Simulation summary

Task: estimate the optB88-vdW result for a slab model of the (101) surface of CaCl$_2$ (thickness ~14 Å, Br replacing the outermost Cl atoms).
Answer: EA 2.48 eV

Q: What does DFT-HSE06 give for the (100) surface plane of monoclinic AsCsF$_4$ in C2 (film 7.6 angstroms in thickness)?
A: The EA is 1.46 eV.

Task: estimate the DFT-r2SCAN result for the (100) surface plane of triclinic ClIRb in P-1 (film 13.7 angstroms in thickness).
Answer: EA 3.38 eV

Q: What does DFT-r2SCAN give for the (001) surface plane of orthorhombic Ca$_3$CrN$_3$ in Cmcm (film 10.0 angstroms in thickness)?
A: The EA is 2.74 eV.